DFT results

The (10$\bar{1}$0) surface of Se2 Te1 Zn3 in P6$_{3}$mc (10.6 Å film) was studied in HSE, where its ionisation energy equals 5.7 eV.

Within GFN1-xTB (tight binding), 1T-NbS$_{2}$ is found to have an electronic density of states near the Fermi level (within about 0.4 eV) of 0.940 states/eV per atom.

Cu1 P2 Si1 in I$\bar{4}$2d was studied in DFT-LDA, where its electronic density of states near the Fermi level (within about 0.4 eV) equals 0.467 states/eV per atom.

Within HSE, the (11$\bar{2}$0) surface of Ag1 Au2 Co1 In1 in P3m1 (4.3 Å film) (remark: doubtful: it includes the strain energy of another functional's geometry) is found to have a surface energy γ of 0.7 J m-2.